HCoOCl in P63mc (udud magnetic order) was studied in HSE06, where its magnetization M equals 0.00 μB per atom.